LAK with a full core hole on r2SCAN geometries run on amorphous InGaZnO4, O atom (neighbours Ga at 1.82 Å (which has 4 O), Zn at 1.97 Å (3 O), In at 2.09 Å (5 O); 2.41 Å from the defect) at an O vacancy (charge 0; the missing O was bonded to 1 In, 1 Ga and 1 Zn; nearest metals Zn at 1.7 Å, Ga at 1.7 Å, In at 2.5 Å, Ga at 2.6 Å and In at 2.9 Å) (remark: such values missed their lab check; a learned potential made the glass; includes a lasting rearrangement of the glass) finished: shift of the onset of the O K-edge absorption (relative to the same atom without the defect) = -0.38 eV, shift of the centroid of the O K-edge absorption (relative to the same atom without the defect) = 0.22 eV